Relaxed structures from a DFT study of Al on Zn's site next to Na on Zn's site in ZnS (F-43m)

They can include metastable forms, forms that only their symmetry keeps from distorting, and reference structures, such as a clean host or a free molecule. Many lattices were held, and may come from another functional. Learned potentials proposed many of the starting structures, and made any amorphous part.

A supercell with the defect (1 Al, 1 Na, 32 S and 30 Zn atoms), relaxed in r2SCAN:
64
Lattice="0 10.7803 0 -10.7803 0 0 0 0 10.7803" pbc="T T T"
Zn 0 -0.001 0
Zn -5.381 5.414 0.014
Al -0.031 5.364 0.031
Zn -2.715 8.099 0.031
Zn -8.085 2.665 0.051
S -4.035 1.352 1.346
S -6.728 4.044 1.347
S -9.475 6.703 1.317
S -1.346 9.439 1.346
S -9.443 1.327 1.366
S -1.351 4.072 1.351
S -4.028 6.746 1.368
S -6.739 9.45 1.365
Zn -10.756 2.68 2.717
Zn -5.391 2.691 2.7
Zn -8.073 5.356 2.719
Zn -2.717 5.423 2.717
Zn -5.397 8.088 2.7
Zn -0.031 8.099 2.715
Zn -8.086 10.776 2.697
Zn -2.7 10.779 2.7
S -6.729 1.32 4.014
S -1.346 1.352 4.035
S -4.011 4.035 4.011
S -6.742 6.741 4.034
S -1.368 6.746 4.029
S -9.441 9.447 4.014
S -4.04 9.432 4.04
S -9.438 4.038 4.052
Zn -8.055 2.668 5.376
Zn -2.7 2.691 5.391
Zn -5.371 5.372 5.371
Zn -0.014 5.414 5.381
Zn -8.104 8.098 5.382
Zn -2.7 8.088 5.397
Zn -10.779 10.778 5.393
Zn -5.391 10.777 5.391
S -6.608 3.917 6.608
S -9.543 6.846 6.626
S -4.014 1.32 6.729
S -9.436 1.358 6.742
S -1.347 4.044 6.729
S -4.034 6.741 6.742
S -6.734 9.435 6.734
S -1.365 9.45 6.739
Zn -10.767 8.114 8.049
Zn -5.376 2.668 8.055
Zn -0.051 2.665 8.085
Na -8.08 5.362 8.08
Zn -2.719 5.356 8.073
Zn -5.381 8.098 8.104
Zn -8.084 10.779 8.084
Zn -2.697 10.776 8.086
S -1.366 1.327 9.443
S -6.742 1.358 9.436
S -4.052 4.038 9.438
S -9.438 9.436 9.438
S -4.014 9.447 9.441
S -1.317 6.703 9.475
S -6.626 6.846 9.543
S -9.601 3.951 9.601
Zn -2.717 2.68 10.756
Zn -8.049 8.114 10.767
Zn -5.393 10.778 10.779

A supercell with the defect (1 Al, 1 Na, 32 S and 30 Zn atoms), relaxed in HSE06:
64
Lattice="0 10.7803 0 -10.7803 0 0 0 0 10.7803" pbc="T T T"
Zn 0 0 0
Zn -8.085 2.672 0.049
Zn -5.378 5.414 0.015
Al -0.031 5.364 0.031
Zn -2.713 8.099 0.03
S -4.035 1.351 1.346
S -6.727 4.045 1.349
S -1.347 4.075 1.347
S -9.48 6.698 1.313
S -1.346 9.44 1.346
S -9.443 1.329 1.364
S -4.028 6.748 1.369
S -6.743 9.446 1.362
Zn -10.756 2.68 2.715
Zn -5.39 2.688 2.702
Zn -8.073 5.359 2.717
Zn -2.716 5.423 2.716
Zn -5.399 8.09 2.7
Zn -0.03 8.099 2.713
Zn -8.086 10.775 2.695
Zn -2.702 10.779 2.702
S -6.73 1.319 4.015
S -1.346 1.351 4.036
S -9.439 4.039 4.05
S -4.01 4.034 4.01
S -6.743 6.741 4.035
S -1.369 6.748 4.029
S -9.442 9.447 4.015
S -4.042 9.432 4.042
Zn -8.057 2.67 5.374
Zn -2.701 2.688 5.391
Zn -5.37 5.373 5.37
Zn -0.015 5.414 5.378
Zn -8.105 8.099 5.382
Zn -2.7 8.09 5.4
Zn -10.778 10.778 5.396
Zn -5.393 10.777 5.393
S -6.608 3.918 6.608
S -9.54 6.839 6.628
S -4.015 1.319 6.73
S -9.437 1.361 6.744
S -1.349 4.044 6.728
S -4.035 6.741 6.743
S -6.736 9.434 6.736
S -1.362 9.446 6.743
Zn -8.084 0.001 8.084
Zn -5.374 2.67 8.057
Zn -0.049 2.672 8.086
Na -8.076 5.358 8.077
Zn -2.717 5.359 8.073
Zn -10.763 8.107 8.054
Zn -5.382 8.099 8.106
Zn -2.695 10.775 8.086
S -1.364 1.329 9.443
S -6.744 1.361 9.437
S -4.05 4.039 9.439
S -9.438 9.436 9.438
S -4.014 9.447 9.442
S -1.313 6.698 9.48
S -6.628 6.839 9.54
S -9.601 3.961 9.601
Zn -2.715 2.68 10.756
Zn -8.054 8.107 10.763
Zn -5.396 10.778 10.779

A supercell with the defect (1 Al, 1 Na, 32 S and 30 Zn atoms), relaxed in PBEsol:
64
Lattice="0 10.7803 0 -10.7803 0 0 0 0 10.7803" pbc="T T T"
Zn -0.001 -0.001 0.001
Zn -5.374 5.417 0.021
Al -0.034 5.365 0.034
Zn -2.715 8.102 0.032
Zn -5.395 10.779 -0.001
Zn -8.083 2.663 0.056
S -4.036 1.351 1.346
S -6.725 4.044 1.349
S -9.466 6.712 1.324
S -1.346 9.442 1.347
S -9.442 1.325 1.367
S -1.358 4.062 1.358
S -4.027 6.75 1.372
S -6.738 9.45 1.365
Zn -10.754 2.677 2.719
Zn -5.39 2.687 2.702
Zn -8.071 5.357 2.72
Zn -2.717 5.422 2.717
Zn -5.4 8.09 2.703
Zn -0.032 8.102 2.716
Zn -8.086 10.774 2.696
Zn -2.703 10.778 2.703
S -6.728 1.317 4.013
S -1.346 1.35 4.036
S -4.009 4.032 4.009
S -6.742 6.741 4.037
S -1.372 6.75 4.027
S -4.042 9.433 4.042
S -9.442 9.451 4.014
S -9.438 4.039 4.052
Zn -8.055 2.664 5.37
Zn -2.702 2.687 5.39
Zn -5.366 5.369 5.366
Zn -0.021 5.417 5.375
Zn -8.108 8.103 5.377
Zn -2.703 8.09 5.4
Zn -5.394 10.774 5.394
Zn 0.001 10.779 5.395
S -6.596 3.905 6.596
S -9.551 6.852 6.616
S -4.013 1.317 6.728
S -9.436 1.36 6.741
S -1.349 4.044 6.725
S -4.037 6.742 6.742
S -6.736 9.433 6.736
S -1.365 9.45 6.738
Zn -10.767 8.116 8.049
Zn -8.084 0.001 8.084
Zn -5.37 2.664 8.055
Zn -0.056 2.663 8.083
Na -8.074 5.36 8.074
Zn -2.72 5.356 8.071
Zn -5.377 8.104 8.108
Zn -2.696 10.774 8.086
S -1.367 1.325 9.443
S -6.741 1.36 9.436
S -4.052 4.039 9.438
S -9.437 9.438 9.437
S -4.013 9.451 9.443
S -1.324 6.712 9.466
S -9.603 3.935 9.603
S -6.616 6.852 9.551
Zn -2.719 2.677 10.754
Zn -8.049 8.116 10.767

A supercell with the defect (1 Al, 1 Na, 32 S and 30 Zn atoms), relaxed in RPBE:
64
Lattice="0 10.7803 0 -10.7803 0 0 0 0 10.7803" pbc="T T T"
Zn 0 0 0
Zn -5.379 5.415 0.015
Al -0.031 5.365 0.031
Zn -2.712 8.099 0.03
Zn -8.084 2.672 0.051
S -4.035 1.352 1.345
S -6.726 4.046 1.348
S -1.35 4.073 1.35
S -9.476 6.702 1.315
S -1.345 9.442 1.345
S -9.442 1.329 1.364
S -4.03 6.749 1.368
S -6.742 9.446 1.36
Zn -10.756 2.681 2.715
Zn -5.391 2.688 2.702
Zn -8.074 5.359 2.717
Zn -2.716 5.424 2.716
Zn -5.401 8.091 2.701
Zn -0.03 8.099 2.712
Zn -8.087 10.774 2.695
Zn -2.702 10.779 2.702
S -6.73 1.319 4.014
S -1.345 1.352 4.036
S -4.01 4.034 4.01
S -6.743 6.742 4.036
S -1.368 6.749 4.03
S -9.441 9.446 4.016
S -4.042 9.432 4.042
S -9.438 4.04 4.052
Zn -8.057 2.67 5.374
Zn -2.701 2.688 5.391
Zn -5.37 5.374 5.37
Zn -0.014 5.415 5.379
Zn -8.105 8.098 5.383
Zn -2.701 8.091 5.401
Zn -10.778 10.778 5.397
Zn -5.394 10.776 5.394
S -6.61 3.92 6.61
S -9.534 6.834 6.633
S -4.014 1.319 6.73
S -9.436 1.363 6.743
S -1.347 4.046 6.726
S -4.036 6.742 6.743
S -6.736 9.433 6.736
S -1.36 9.446 6.742
Zn -8.084 0.001 8.084
Zn -5.374 2.67 8.057
Zn -0.051 2.672 8.084
Na -8.079 5.35 8.079
Zn -2.717 5.359 8.074
Zn -10.763 8.105 8.055
Zn -5.383 8.098 8.106
Zn -2.695 10.774 8.087
S -1.364 1.329 9.442
S -6.743 1.363 9.436
S -4.052 4.04 9.438
S -9.437 9.436 9.438
S -4.015 9.446 9.441
S -1.314 6.702 9.476
S -6.633 6.834 9.534
S -9.598 3.958 9.598
Zn -2.715 2.681 10.756
Zn -8.055 8.105 10.763
Zn -5.397 10.778 10.778
